Computed values

PET-OMat-S (machine-learned potential) run on ZrNbGe₂O₈ (Immm), at p = 5 GPa (remark: without LO-TO splitting) finished: top zone-centre optical mode = 764 cm⁻¹